{"formula": "Mn2 S1 Se1", "sg": "R-3m", "case": "neutral V_{Mn}, 28-atom cell", "xc": "DFT (PBEsol)", "mean outward shift of the defect site's first shell of neighbours [Å]": 0.075, "largest shift of a host atom [Å]": 0.122}
{"formula": "S2 Se2 Ta1 W1", "sg": "P-6m2", "case": "neutral V_{W}, 24-atom cell", "xc": "PBE+D3(BJ)", "mean outward shift of the defect site's first shell of neighbours [Å]": 0.054, "largest shift of a host atom [Å]": 0.094}
{"formula": "NaV3O8", "sg": "P21/m", "case": "neutral O vacancy (site 6 of 8), 48-atom cell", "xc": "DFT (PBEsol)", "mean outward shift of the defect site's first shell of neighbours [Å]": 0.528, "largest shift of a host atom [Å]": 0.531}
{"formula": "germanium(IV) nitride", "sg": "I-43d", "case": "neutral V_{N}, 28-atom cell", "xc": "DFT (PBEsol)", "mean outward shift of the defect site's first shell of neighbours [Å]": -0.093, "largest shift of a host atom [Å]": 0.128}